{"formula": "shorted FeCAP made of (001)-oriented Pca21 Hf0.5Zr0.5O2 and (100)-oriented, oxygen-terminated IrO2 electrodes", "case": "4 cation planes thick, ordered alloy, rutile IrO2 strained to fit the film, abrupt single-domain model, polarization counted from cubic fluorite, polarity named as it started, at the interface that the polarization points toward", "xc": "r2SCAN+rVV10", "remark": "not checked against measurements; the film distorted out of its phase; the film reconstructed here", "density of atomic contacts across the interface between film-side Zr and electrode-side Ir [per nm²]": 6.3, "shortest Zr(film)–Ir(electrode) distance [Å]": 2.96, "average Zr–Ir contact length (Zr in the film, Ir in the electrode) [Å]": 3.20}
{"formula": "FE Hf0.5Zr0.5O2(111) (Pca2_1) between (111)-oriented iridium plates with no voltage across them", "case": "8 cation planes thick, ordered alloy, fcc Ir strained to fit the film, abrupt single-domain model, polarization counted from cubic fluorite, at the interface that the polarization points away from", "xc": "r2SCAN+rVV10", "remark": "not checked against measurements", "density of atomic contacts across the interface between film-side Zr and electrode-side Ir [per nm²]": 13.3, "shortest Zr(film)–Ir(electrode) distance [Å]": 3.06, "average Zr–Ir contact length (Zr in the film, Ir in the electrode) [Å]": 3.39}